## HfLiNi (space group I4mm)
PBEsol results
elastic Debye temperature θ_D: 275.4 K

## cubic TaRuAs (space group F-43m)
PBEsol results
remark: without LO-TO splitting
highest phonon wavenumber at q = 0 (without LO–TO splitting): 247 cm-1

## cubic W6PtAg (space group Pm-3)
HSE06 results
remark: doubtful: it includes the strain energy of another functional's geometry
heat of formation: 0.4 eV per atom

## monoclinic ZnAl2Se3S (space group Cm)
r2SCAN results
V/N: 23 Å³ per atom

## cubic HfAuPtZn (space group F-43m)
r2SCAN results
heat of formation: -0.7 eV per atom

## beta-cristobalite SiO2 (space group I-42d), +1.2% shear strain between [110] and [001]
PET-OMat-S (machine-learned potential) results
E_strain: 0.266 meV atom⁻¹
shear component of the stress tensor: 0.411 GPa

## D022 TaAl3, -1.5% biaxial strain in the (100) plane, other dimensions held
r2SCAN results
density of electronic states g(E) within roughly 0.2 eV on either side of the Fermi level: 0.144 states/eV per atom
E_strain: 7.864 meV atom⁻¹
half-trace of the in-plane stress tensor (compression negative): -5.580 GPa

## monoclinic La4BiAsSb2 (space group P2/m)
HSE06 results
density of electronic states g(E) within roughly 0.2 eV on either side of the Fermi level: 0.065 states/eV per atom

## Ga2TaNbO8 (space group P2)
HSEsol+SOC results
calculated band-gap energy: 4.9 eV

## orthorhombic Sc3Hf2AlRh6 (space group Immm)
HSE06 results
remark: doubtful: the cell and its end members may not have kept one structure
formation energy referenced to the Fm-3m phases of ScHfRh2 and ScAlRh2: 17.41 meV atom⁻¹

## rhombohedral Cd2BiSbO6 (space group R-3)
r2SCAN results
remark: without LO-TO splitting
highest phonon wavenumber at q = 0 (without LO–TO splitting): 655 cm-1

## orthorhombic CdZn2S2Te (space group Imm2)
BEEF-vdW results
V/N: 25 Å³ per atom

## tetragonal Pd2InHf (space group P4/mmm)
r2SCAN results
V/N: 18 Å³ per atom

## monoclinic BeZnSi2Sb2P2 (space group C2)
HSE06 results
V/N: 22 Å³ per atom

## tetragonal ScSnTe (space group P4/nmm), at 4 GPa
LDA results
V/N: 22 Å³ per atom

## InAl3N4 (space group Pm), +1% biaxial strain in the (010) plane
PET-OMAD-S (machine-learned potential) results
E_strain: 2.445 meV atom⁻¹
half-trace of the in-plane stress tensor (compression negative): 3.376 GPa